Simulation summary

formula	case	functional	remark	bond dissociation energy at 0 K [eV]
gas-phase dissociation HNEtMe → C2H5 + NHMe	parent molecule: ethylmethylamine	PBE0-D3(BJ)//ωB97X-D3(BJ)	not checked against measurements	3.31
reaction TaF(g) → Ta(g) + F(g)	-	PBE0-D3(BJ)//ωB97X-D3(BJ)	not checked against measurements; includes a large, rough spin-orbit shift; an atom's spin-orbit lowering may be too small	5.88